Simulation summary

DFT (r2SCAN) gives TaAu4 in I4/m a volume of 17.3 Å³ per atom. DFT-PBEsol predicts that Zn2CdHgTeSe3 in Cm has a volume of 26.7 Å³ per atom. DFT-PBEsol predicts that Ba₃NbO₉TaTi in P3m1, #156 has a volume of 13.2 Å³ per atom. DFT (r2SCAN) gives strontium ruthenium antimonide (SrRuSb₂) in P4/nmm, #129 a volume of 26.7 Å³ per atom. PET-OMat-S (machine-learned potential) gives silver mercury aluminum selenide (AgHg₂AlSe₄) in I4̄2m, #121 a volume of 28.0 Å³ per atom. DFT-PBEsol predicts that Cs₂SSeTe in Cc, #9 has a volume of 38.2 Å³ per atom. optPBE-vdW gives Al₁₀As₃Ga₂P₅Sb₄ in Cm, #8 a volume of 24.7 Å³ per atom. DFT-PBEsol predicts that Pt6Al7InSi in P1 has a volume of 16.2 Å³ per atom. DFT (r2SCAN) gives Zn₂CuAg₁₂ intermetallic in Immm, #71 a volume of 16.5 Å³ per atom. SevenNet-0 (machine-learned potential) gives Co2Pd3Ni4 in C2/m a volume of 12.4 Å³ per atom. PET-OMat-S (machine-learned potential) gives copper zinc chloride (Cu₂ZnCl₄) in I4̄2m, #121 a volume of 22.6 Å³ per atom. DFT (r2SCAN) predicts that Pd₃In intermetallic in Pm3̄m, #221 has a volume of 16.0 Å³ per atom.